First-principles data

Formula & Symmetry & System & Functional & Result \\
\hline
4H-zinc monosulfide & - & point defect Bi_S (site 2 of 2), 1/16 substitution & HSE & calculated gap between filled and empty levels 0.000 eV \\
ferroelectric lithium metatantalate & - & point defect Co_Li, 1/8 substitution & HSE & calculated gap between filled and empty levels 1.816 eV; net spin moment of the cell 2 μB; largest spin moment on one atom 2.057 μB \\
InVO4 & Cmcm & Sc substituting for V, 1 in 6 & SOGGA & calculated gap between filled and empty levels 0.469 eV \\
hexagonal Zn3LaN3 & No. 194 & point defect V_Zn[0] (3-fold site), 42-atom supercell & DD-RSH-CAM & calculated gap between filled and empty levels 0.642 eV; net spin moment of the cell 1.999 μB; largest spin moment on one atom 0.502 μB \\